Calculated properties

Crystal & System & Theory & Remark & Result \\
\hline
H-transfer step from adsorbed CH$_{3}$CH$_{2}$C to the Ir(111) surface, CH$_{3}$CH$_{2}$C* → CH$_{3}$CHC* + H* & - & RPBE//rev-vdW-DF2 & - & activation barrier from the adsorbed reactant 0.96 eV \\
formation of CH$_{3}$C(O)CHC(CH$_{2}$)O* and H* from acac* on the Mo(111) slab & acac: acetylacetonate & r²SCAN+rVV10//rev-vdW-DF2 & the same calculation in rev-vdW-DF2 missed its lab check & activation barrier from the adsorbed reactant 0.35 eV \\
C–N cleavage step CN(a) → C(a) + N(a) on the Ru(0001) facet precovered by CN at a surface density of 3.9 per nm² & 1.02 nm² cell & optB88-vdW//rev-vdW-DF2 & the same calculation in rev-vdW-DF2 missed its lab check on clean surfaces' barriers & activation barrier from the adsorbed reactant 1.62 eV; reverse activation barrier from the separately adsorbed products 2.04 eV; energy of the transition state less that on the clean surface, both relative to the gas 0.63 eV \\
reaction cyclo[CH(Si)CHCHCHCH]* → (Cp)* + Si* on Si-terminated C54-TiSi2(111) & - & rev-vdW-DF2 & this method missed its lab check; the surface itself rearranges & activation barrier from the adsorbed reactant 0.30 eV \\
decomposition of adsorbed Ta(CH$_{3}$CH(CH$_{2}$)CH$_{3}$)(CH$_{3}$)$_{3}$Cl to adsorbed Ta(CH$_{3}$C(CH$_{2}$)CH$_{3}$)(CH$_{3}$)$_{3}$Cl and an adsorbed hydrogen atom on the aluminum-terminated (110) surface of Al$_{3}$Ta & - & r²SCAN+rVV10//rev-vdW-DF2 & the same calculation in rev-vdW-DF2 missed its lab check; further bonds break past the saddle & activation barrier from the adsorbed reactant 1.05 eV \\
H-transfer step from adsorbed CH$_{2}$CHCHCHO to the Rh(111) surface, CH$_{2}$CHCHCHO* → CH$_{2}$CHCHCO* + H* & - & r²SCAN+rVV10//rev-vdW-DF2 & the same calculation in rev-vdW-DF2 missed its lab check; the slab's lower magnetic state isn't used & activation barrier from the adsorbed reactant 0.28 eV \\
SiCl* → Cl* + Si* on the Si-terminated (111) surface of NiSi$_{2}$ & - & r²SCAN+rVV10//rev-vdW-DF2 & the same calculation in rev-vdW-DF2 missed its lab check; the barrier may be too low, as DFT didn't follow the whole path & activation barrier from the adsorbed reactant 0.38 eV \\
the reaction CHNH* → CH* + NH* on Ni-terminated δ-Ni2Si(100) (axes b < a < c) & - & optB88-vdW//rev-vdW-DF2 & the same calculation in rev-vdW-DF2 missed its lab check & activation barrier from the adsorbed reactant 1.49 eV \\
reaction CCHCHCHC* → CHCHCHC* + C* on Al-terminated θ-CuAl$_{2}$(001) & - & rev-vdW-DF2 & this method missed its lab check & activation barrier from the adsorbed reactant 1.35 eV \\
transfer of one hydrogen atom from adsorbed H$_{2}$O to the Mo/N-terminated β-Mo$_{2}$N(001) surface to leave adsorbed OH & - & r²SCAN+rVV10//rev-vdW-DF2 & the same calculation in rev-vdW-DF2 missed its lab check & activation barrier from the adsorbed reactant 0.59 eV; energy of the transition state relative to the gas-phase reactant -0.34 eV \\